Simulation summary

Al2O3 on 4H-SiC(0001), Si atom (bonded to 4 C at 1.87 to 1.94 Å; 3.0 Å from the defect's centre; 3.4 Å into the 4H-SiC from the interface at the Si face (0001) of 4H-SiC) at interstitial H (charge +1; 4.6 Å into the 4H-SiC from the interface at the Si face (0001) of 4H-SiC) in a stack by HSE06 (remark: one small model of the interface) → ground-state IAO charge of Si 1.09 e
the aqueous cleavage of the Sn-O bond of Sn(OH)3-OSn(OH)3 (a cluster model of SnO2) by water, 4 further explicit waters, in pure water, hydrolysis by ωB97M-V/C-PCM//B3LYP-D4 (remark: this method missed its lab check; the change with temperature is unreliable; the metal has fewer neighbors than in many solids, so may react far more easily than its film; the metal may hold too few waters; ωB97M-V's barriers on metals are below measured ones; forms with a further bridge, which can be much lower, were left out) → log10 of the Eyring rate constant per bond (s⁻¹) in pure water at 80 °C 5.6, log10 of the Eyring rate constant per bond (s⁻¹) in pure water at 160 °C 7.0